First-principles data

The reaction HfCp(NMe2)3 → Hf(C5H5)(NMe2)2* + NMe2* (opening one of the surface's Si-O bonds; HfCp(NMe2)3 = (cyclopentadienyl)tris(dimethylamido)hafnium) on Si-CH3-terminated amorphous SiO2 (4.1 groups per nm²) (cell footprint 1.45 nm², gas pressure set to 10 Pa) was studied in transition-state theory on r2SCAN+rVV10 (remark: this method missed its lab check on sticking probabilities; an unconfirmed saddle; may include the release of crowding strain; one patch of a glass that a learned potential made; the slab may have a lower form; with estimated vibrations), where its k_B T² d ln k/dT for the reaction from the adsorbed state at 250 °C equals 1.16 eV, its log10 of the forward prefactor in s⁻¹ at 250 °C, with the adsorbed state as the initial state equals 12.0, its base-10 logarithm of the unimolecular rate constant from the adsorbed state in s⁻¹ at 250 °C equals 0.9, its lg(k_rev/s⁻¹), T = 250 °C equals 5.8 and its log10 of the site-normalized forward reaction rate in s⁻¹ at 250 °C, treating the reaction as irreversible equals -7.5. The reaction Ru(tmm)(CO)3 → Ru(tmm)(CO)2* + CO (Ru(tmm)(CO)3 = tricarbonyl(trimethylenemethane)ruthenium) at a full inhibitor layer of benzotriazole (bound by benzotriazole + NH2* → C6H4N3* + NH3; 3.4 per nm²), less one molecule per cell, on amorphous Si3N4 with 4.3×10¹⁴ cm⁻² NH2 and 4.3×10¹⁴ cm⁻² NH (cell footprint 1.16 nm², gas pressure set to 10 Pa) was studied in transition-state theory on rev-vdW-DF2//r2SCAN+rVV10 (remark: not checked against measurements; an unconfirmed saddle; its edge-sharing tetrahedra may be unusually reactive; one patch of a glass that a learned potential made; the slab has a lower form; with estimated vibrations), where its k_B T² d ln k/dT for the reaction from the adsorbed state at 250 °C equals 1.91 eV, its base-10 logarithm of the unimolecular rate constant from the adsorbed state in s⁻¹ at 250 °C equals -5.0, its lg(k_rev/s⁻¹), T = 250 °C equals 6.2 and its log10 of the reaction probability per surface collision at 250 °C equals -17.8.